First-principles data

According to DFT (PBEsol), randomly distributed H interstitials in cubic iridium (Fm3̄m, #225) (5.8 for every 100 atomic sites of the perfect crystal) has a shortest H–H distance of 2.66 Å, a closest H···Ir contact of 1.89 Å and a shortest Ir–Ir distance of 2.64 Å.
At the DFT (PBEsol) level, randomly distributed H interstitials in hexagonal ruthenium metal (P6₃/mmc, #194) (12.0 for every 100 atomic sites of the perfect crystal) shows a shortest H–H distance of 2.17 Å, a closest H···Ru contact of 1.88 Å and a shortest Ru–Ru distance of 2.57 Å.
According to DFT (PBEsol), randomly distributed H interstitials in cubic rhodium aluminide (Pm3̄m, #221) (11.8 for every 100 atomic sites of the perfect crystal) has a shortest H–H distance of 1.77 Å, a closest H···Al contact of 1.87 Å, a closest H···Rh contact of 1.64 Å, a shortest Al–Al distance of 2.81 Å, a closest Al···Rh contact of 2.44 Å and a shortest Rh–Rh distance of 2.78 Å.
At the DFT (PBEsol) level, hydrogen atoms randomly occupying nitrogen lattice sites in cubic zirconium mononitride (Fm3̄m, #225) (12.0 defects per 100 lattice sites, i.e. 24% of the N sublattice) shows a shortest H–H distance of 3.18 Å, a closest H···N contact of 3.16 Å, a closest H···Zr contact of 2.19 Å, a shortest N–N distance of 3.17 Å, a closest N···Zr contact of 2.19 Å and a shortest Zr–Zr distance of 3.09 Å.